According to SevenNet-l3i5 (machine-learned potential), SrLaAg₂Ge₂ [P-3m1, trigonal] has a ΔH_f of -0.6 eV/atom.